Simulation summary

Ta2NbTe4 (Pm) / optPBE-vdW / V/N: 27 Å³/atom